Calculated properties

[DFT-PBEsol] Ta3VO10 in Pm, -0.8% biaxial strain in the (001) plane: energy relative to the unstrained cell = 2.147 meV/atom, mean in-plane stress, positive in tension = -3.064 GPa
[Stillinger-Weber (force field)] W3S5Te, isolated sheet, +1.5% in-plane biaxial strain: energy relative to the unstrained cell = 5.672 meV/atom, mean in-plane stress, positive in tension = 1.985 N/m
[DFT-PBE] Co2NiSi6 in P-3m1, (0001) biaxial strain, ε = -1.2% (remark: doubtful): energy relative to the unstrained cell = 3.735 meV/atom
[MEAM (force field)] Co6Cu in R-3m, (0001) plane strained biaxially by +2%, remaining dimensions unchanged: energy relative to the unstrained cell = 12.01 meV/atom, mean in-plane stress, positive in tension = 8.137 GPa
[DFT (LDA)] BiCoO3 in R3c, (0001) biaxial strain, ε = +1%: energy relative to the unstrained cell = 2.302 meV/atom, mean in-plane stress, positive in tension = 3.439 GPa
[DFT-PBE] HfO2 in Pca21, +0.5% uniaxial strain along [100]: energy relative to the unstrained cell = 0.209 meV/atom, uniaxial stress, positive in tension = 1.433 GPa
[PET-OMAD-S (machine-learned potential)] cubic SrTiO3, (110) biaxial strain, ε = +2.4%: energy relative to the unstrained cell = 14.46 meV/atom, mean in-plane stress, positive in tension = 7.907 GPa
[DFT (LDA)] CdHgSSe in P3m1, +1.5% uniaxial strain along [11-20]: energy relative to the unstrained cell = 0.680 meV/atom, uniaxial stress, positive in tension = 0.591 GPa
[MACE-MPA-0 (machine-learned potential)] MgTaNbO6 in P-421m, -0.8% uniaxial strain parallel to [001]: energy relative to the unstrained cell = 0.750 meV/atom, uniaxial stress, positive in tension = -2.545 GPa
[DFT-PBEsol] CoNi7SiGe7 in Cm, (100) biaxial strain, ε = +0.75%: energy relative to the unstrained cell = 0.702 meV/atom, mean in-plane stress, positive in tension = 1.301 GPa
[PET-OMat-S (machine-learned potential)] Rb2Au2I5Cl in Cm, -1% biaxial strain in the (100) plane: energy relative to the unstrained cell = 0.583 meV/atom, mean in-plane stress, positive in tension = -0.224 GPa
[MACE-MPA-0 (machine-learned potential)] A-type Pr2O3, (10-10) biaxial strain, ε = -1%: energy relative to the unstrained cell = 1.223 meV/atom, mean in-plane stress, positive in tension = -1.218 GPa